Computed values

When a Zr atom (in C6H18N3Zr; bonded to 3 N, and to 2 O of the surface) of the adsorbed product of the step O-Zr(NEtMe)3* + NH3 → O-Zr(NH2)(NEtMe)2* + HNEtMe (earlier: Zr(NEtMe)4 binds at O-H and loses NEtMe as HNEtMe) on OH-terminated α-cristobalite SiO₂(101) bearing 4.9 single Si–OH groups per square nanometer (adsorption density 0.61 nm⁻²) is calculated with PBEsol ΔSCF on r²SCAN+rVV10 geometries (remark: not checked against measurements; the product may have lower forms; less sure for a transition metal in a compound), the core-level Zr 3d5/2 binding-energy shift (relative to Zr bonded to 4 N in gaseous Zr(NEtMe)4) is 1.02 eV.
When a slab model of the cubic HfO₂ (111) surface (Fm-3m, free-standing, 5 cation layers) (H₂O uptake: 2 per 44 Å² per face) is calculated with r²SCAN+rVV10 (remark: not checked against measurements; the film left that phase as it relaxed, and what it became depends on the search; sensitive to the arrangement of H; the k-mesh can miss a band edge), the ionisation potential referenced to the higher of the two faces' vacuum levels is 6.90 eV, the ionisation potential referenced to the lower of the two faces' vacuum levels is 5.97 eV, the E_vac − E_CBM at the surface with the higher vacuum level is 2.86 eV, the electron affinity χ at the face with the lower vacuum level is 1.93 eV and the theoretical energy band gap (counting any surface states) is 4.04 eV.